First-principles data

| Crystal | Case | Functional | Ti-O bond distance (bond to the leaving group) [Å] | Imaginary frequency magnitude [cm-1] | Ti-O distance (forming bond) [Å] | Entering group–reaction centre–leaving group angle [degrees] |
|---|---|---|---|---|---|---|
| transition state 1 in the aqueous-phase Ti–O scission of the TiO2 model cluster Ti(OH)3-OTi(OH)3 by H3PO4 | 1 further explicit water, etchant at 1 mol/L, a path on which the metal first binds the new group; at this point: Ti-O forms | B3LYP-D4/C-PCM | 1.825 | 85 | 2.891 | 80 |
| first transition state in the aqueous cleavage of the Ti-O bond of TiF3-OSi(OH)3 (a cluster model of a silicate of Ti) by H3PO4 | 3 further explicit waters, etchant at 1 mol/L, a path on which the metal first binds the new group; at this point: Ti-O forms | B3LYP-D4/C-PCM | 1.793 | 53 | 3.296 | 71 |